Calculated properties

Calculations on a neutral Sb vacancy in LiMnSb (P4/nmm) (24-atom cell) with HSE06 (remark: doubtful) yield a cell spin magnetic moment of 0.000 Bohr magnetons and a maximum site-projected spin moment of 4.451 Bohr magnetons. Calculations on the point defect Rh(Pt) in L12 Ni3Pt (Pm-3m) (on 1 of 8 sublattice sites) with TASK (remark: doubtful) yield a cell spin magnetic moment of 23.59 Bohr magnetons. With r²SCAN, we obtain for Ni substituting for Ge in β-Ge3N4 (P63/m) (8.33% Ni) a cell spin magnetic moment of 4 Bohr magnetons and a maximum site-projected spin moment of 1.853 Bohr magnetons. With r²SCAN, we obtain for the point defect I(Se) in HgCdC4N4Se4 (P1) (on 1 of 8 sublattice sites) a cell spin magnetic moment of 1 Bohr magnetons and a maximum site-projected spin moment of 0.280 Bohr magnetons. Calculations on the neutral point defect v(Ba) (7-fold site) in BiBa4I5 (Immm) (30-atom host supercell) with GGA-PBEsol yield a cell spin magnetic moment of 1.985 Bohr magnetons and a maximum site-projected spin moment of 0.747 Bohr magnetons. Calculations on the neutral point defect Al(Se) (site 3 of 8) in AlGa2InSe4 (P3m1) (48-atom host supercell) with r2SCAN+rVV10 (remark: doubtful: the moment doesn't fit the electron count, so bands are partly filled on this k-mesh) yield a cell spin magnetic moment of 0.750 Bohr magnetons and a maximum site-projected spin moment of 0.112 Bohr magnetons. With WC, we obtain for the point defect Rh(Be) in α-BeO (on 1 of 18 sublattice sites) a cell spin magnetic moment of 3 Bohr magnetons and a maximum site-projected spin moment of 1.580 Bohr magnetons. Calculations on the point defect F(O) (site 3 of 5) in weberite-type TaGd3O7 (C222_1) (on 1 of 28 sublattice sites) with PBE0 (remark: doubtful: the run may have ended in a false, metastable or unconverged electronic or spin state) yield a cell spin magnetic moment of 83 Bohr magnetons. Calculations on the point defect Eu(Y) in YBaF5 (C2/c) (on 1 of 4 sublattice sites) with GGA-PBEsol yield a cell spin magnetic moment of 6 Bohr magnetons and a maximum site-projected spin moment of 5.948 Bohr magnetons. Calculations on the point defect Ni(Si) (site 1 of 2) in β-B3Si (on 1 of 8 sublattice sites) with GGA-PBEsol (remark: doubtful: the moment doesn't fit the electron count, so bands are partly filled on this k-mesh) yield a cell spin magnetic moment of 1.563 Bohr magnetons and a maximum site-projected spin moment of 0.557 Bohr magnetons. Calculations on the neutral point defect v(O) (site 1 of 4) in Fe2P2O7 (P2_1/c) (44-atom host supercell) with GGA-PBEsol yield a cell spin magnetic moment of 32 Bohr magnetons and a maximum site-projected spin moment of 3.522 Bohr magnetons. With GGA-PBEsol, we obtain for the point defect N(O) (5-fold site) in α-UNa2O4 (6.25% N doping) a cell spin magnetic moment of 1 Bohr magnetons and a maximum site-projected spin moment of 0.289 Bohr magnetons.